Calculated properties

MgSiH$_2$F$_8$ (No. 2) (orbitals: F H Mg Si) was studied in r2SCAN+rVV10, where its share of Si p at the top of a free layer's filled states equals 0.0 %, its share of F s at the bottom of a free layer's empty states equals 15 %, its share of F p at the bottom of a free layer's empty states equals 4 %, its share of H s at the bottom of a free layer's empty states equals 17 %, its share of Mg s at the bottom of a free layer's empty states equals 35 % and its share of Si s at the bottom of a free layer's empty states equals 10 %.

Within DFT-r2SCAN, PbF4 (I-42m) is found to have an energy of formation of -2.0 eV per atom. Experimentally, PbF4 (I4/mmm) has a formation enthalpy of -225.1 kcal/mol (single crystal, 298 K).

Within DFT-r2SCAN, Na2H(BH4) (Pmc21) is found to have a volume of 12 Å³ per atom.

SrAlSi (No. 187) was studied in DFT-r2SCAN, where its energy of formation equals -0.5 eV per atom.

Cd(OH)Cl·4H$_2$O (No. 1) was studied in r2SCAN+rVV10, where its energy of formation equals -1.1 eV per atom.

Within PBEsol+DMFT at 600 K, gamma-dinickel orthosilicate (double counting: following, kelvin: 600) is found to have a magnetic ions' share of the states at the poorer edge of the gap by DMFT, taken as 0 if there is no gap or a wide band sets it of 64 %.

Within DFT-r2SCAN, CuMgMn3Ti3O12 (P1) is found to have a volume of 10 Å³ per atom.

Cs$_2$Be$_2$PtSe$_4$ (No. 36) was studied in DFT-HSE06, where its theoretical least direct gap equals 2.87 eV.

CsCl-type potassium iodide was studied in DFT-r2SCAN, where its energy of formation equals -1.6 eV per atom. In the lab, KI (Fm-3m) shows a formation enthalpy of -327.9 kJ/mol (298 K).

TiMo3N3 (Pm-3m) was studied in DFT-r2SCAN, where its density equals 8.32 g/cm³, its cohesive energy equals 5.93 eV/atom and its states at Fermi level equals 0.63 per eV per atom.

YPtSi (P213) was studied in DFT-r2SCAN, where its density equals 8.48 g/cm³, its energy above competing phases equals 62 meV/atom, its cohesive energy equals 6.05 eV/atom and its states at Fermi level equals 0.14 per eV per atom.

Cs$_{10}$Fe$_2$O$_3$Te$_5$ (No. 164) was studied in r2SCAN+rVV10, where its largest atomic moment equals 3.40 μB, its magnetisation equals 0.00 T and its lead of parallel spins over the best other order equals -451 meV per magnetic atom.

Within r2SCAN+U, Sr$_{10}$Mn$_7$Re$_8$O$_{44}$ (No. 147) (remark: the magnetic order is undecided) is found to have a largest atomic moment of 4.22 μB, a magnetisation of 0.08 T and a size of the spin polarisation at Fermi level of 100 %.

Li2SiTeO6 (P-31c) was studied in DD-r2SCANH with spin-orbit coupling, where its theoretical band gap equals 7.2 eV.

LiVF$_3$ (No. 155) was studied in r2SCAN+rVV10, where its theoretical band gap equals 3.0 eV.

Within DFT-r2SCAN, Lu2O2S (Pnma) is found to have a volume of 15 Å³ per atom.

NbNI (No. 59) was studied in r2SCAN+D3, where its volume equals 22 Å³ per atom.

Within r2SCAN+D4, Si$_4$H$_{11}$Cl$_3$ (No. 1) is found to have an energy of formation of -0.2 eV per atom.

Within r2SCAN+U fit to orders, mean field, Bi$_2$CoMnO$_6$ (No. 146) is found to have a mean-field Curie temperature by the fit to orders of 230 K.

Within DFT-PBE, magnesite (magnesium carbonate) is found to have a net moment of 0.0 μB per atom.

ZnReF$_6$ (No. 148) was studied in DFT-r2SCAN, where its density equals 5.85 g/cm³, its energy above competing phases equals -31 meV/atom and its cohesive energy equals 4.21 eV/atom.

LiLaAu$_4$O$_8$ (No. 82) was studied in DFT-r2SCAN, where its theoretical band gap equals 1.9 eV.

Within r2SCAN+rVV10, RbAlS$_2$ (No. 70) is found to have a density of 2.66 g/cm³ and a cohesive energy of 4.19 eV/atom.

LiCaP (No. 62) was studied in r2SCANh, where its energy of formation equals -1.1 eV per atom.

TlLaSe$_2$ (No. 166) was studied in G0W0@r2SCAN, where its theoretical excess of the least direct gap over the band gap by G0W0, before the exciton equals 0.54 eV.

Pb$_2$BrCl$_3$ (No. 26) was studied in r2SCAN+rVV10, where its energy of formation equals -1.4 eV per atom.

YUSe$_5$ (No. 59) was studied in DFT-r2SCAN, where its energy of formation equals -1.4 eV per atom.

LuGaO$_3$ (No. 161) was studied in DFT-HSE06, where its volume equals 11 Å³ per atom.

Within DFT-r2SCAN, Tl5Nb2S4Br9 (Immm) is found to have an energy of formation of -1.0 eV per atom.

Within DFT-r2SCAN, NaGeNbO$_5$ (No. 15) is found to have a bulk modulus of 87 GPa.

PdTl2Pb2 (P4/mnc) was studied in DFT-r2SCAN, where its theoretical band gap equals 0.0 eV.

CsCd4Sb3 (R-3m) was studied in r2SCAN+rVV10, where its density equals 6.04 g/cm³, its energy above competing phases equals 23 meV/atom, its cohesive energy equals 2.07 eV/atom and its states at Fermi level equals 0.03 per eV per atom.